When Ga interstitial near the amorphous HfO$_2$/amorphous InGaZn$_4$O$_7$ interface (4.0 Å into the amorphous InGaZn4O7 from interface 2, bonded to 5 O at charge +3) is calculated with TASK (remark: one site in one model; shallow levels aren't counted; includes a wider rearrangement of the stack), the stable charge state q for any E$_F$ in the a-InGaZn$_4$O$_7$ gap is 3 e.